Compound, System, Functional, Remark, Result
the aqueous cleavage of the Si-N bond of Si(OSiH3)2(NH2)-NHSiH3 (a cluster model of silicon oxynitride) by water, "3 further explicit waters, in pure water, associative path", LC-ωPBE-D3(BJ)/SMD//B3LYP-D4, this method missed its lab check; the change with temperature is unreliable; ωB97M-V's Si-N barriers are far below those from measured etch rates, common logarithm of the transition-state theory (TST) rate per bond per second in pure water at 80 °C -1.2; common logarithm of the transition-state theory (TST) rate per bond per second in pure water at 160 °C -0.6
water-induced Si–Ge bond scission in aqueous SiH(SiH3)2-GeH3 (a molecular model of SiGe), "3 further explicit waters, in pure water, direct path with no adduct", PBE0-D3(BJ)/SMD//B3LYP-D4, this method missed its lab check; the change with temperature is unreliable; ωB97M-V's barriers for Ge and SiGe are far above those from measured etch rates, common logarithm of the transition-state theory (TST) rate per bond per second in pure water at 80 °C -8.3; common logarithm of the transition-state theory (TST) rate per bond per second in pure water at 160 °C -5.8
the aqueous cleavage of the Si-Si bond of Si(SiH3)F2-SiH3 (a cluster model of silicon) by HF, "4 further explicit waters, etchant at 1 mol/L, associative path", LC-ωPBE-D3(BJ)/SMD//B3LYP-D4, this method missed its lab check; the change with temperature is unreliable, per-bond log10 TST rate (rate in s⁻¹) for 1 M etchant at T = 80 °C -0.8
Ge–Si bond oxidation in Ge(SiH3)2(OH)-SiH3 (SiGe cluster model) by aqueous H2O2, "3 further explicit waters, etchant at 1 mol/L, multistep oxidation", LC-ωPBE-D3(BJ)/SMD//B3LYP-D4, this method missed its lab check; the change with temperature is unreliable; ωB97M-V's barriers for Ge and SiGe are far above those from measured etch rates, per-bond log10 TST rate (rate in s⁻¹) for 1 M etchant at T = 80 °C -9.8
aqueous-phase Si–O bond scission in the SiO2 cluster model Si(OSiH3)F2-OSiH3 by CH3COOH, "3 further explicit waters, etchant at 1 mol/L, associative path", ωB97M-V/C-PCM//B3LYP-D4, this method missed its lab check; the change with temperature is unreliable, per-bond log10 TST rate (rate in s⁻¹) for 1 M etchant at T = 80 °C -0.7
hydrolytic Si–N scission by the acid H3O⁺(aq) in a Si(NH2)2F-NHSiH3 cluster representing silicon nitride, "4 further explicit waters, etchant at 1 mol/L, associative path", ωB97M-V/C-PCM//B3LYP-D4, "this method missed its lab check; the change with temperature is unreliable; probably overstates the barrier, as another protonated group would leave first; ωB97M-V's Si-N barriers are far below those from measured etch rates", per-bond log10 TST rate (rate in s⁻¹) for 1 M etchant at T = 80 °C 9.0; per-bond log10 TST rate (rate in s⁻¹) for 1 M etchant at T = 160 °C 8.3